DFT results

DFT-r2SCAN predicts that Nb2Ni3Cu (P63/mmc) has a spectral width of the indefinite-permittivity range of 0.00 eV and an average interband dielectric loss factor ε″ over the 800–2500 nm band of 68.

DFT-r2SCAN predicts that Ba2Au6InSi (R-3m) has a spectral width of the indefinite-permittivity range of 0.00 eV and an average interband dielectric loss factor ε″ over the 800–2500 nm band of 37.

DFT-r2SCAN predicts that MnFe2Zn (P4/mmm) has a spectral width of the indefinite-permittivity range of 0.00 eV and an average interband dielectric loss factor ε″ over the 800–2500 nm band of 26.

DFT-r2SCAN predicts that V6Mo5Ir (Immm) has a spectral width of the indefinite-permittivity range of 0.00 eV and an average interband dielectric loss factor ε″ over the 800–2500 nm band of 50.